First-principles data

adsorbed C2H6 on Al/Sc-terminated Al3Sc(111) was studied in detailed balance with unit sticking on r2SCAN+rVV10//rev-vdW-DF2 (remark: the same calculation in rev-vdW-DF2 missed its lab check on binding energies), where its log10(kd/s⁻¹) for desorption at 200 °C equals 11.5, its log10(kd/s⁻¹) for desorption at 300 °C equals 11.9 and its log10(kd/s⁻¹) for desorption at 400 °C equals 12.1.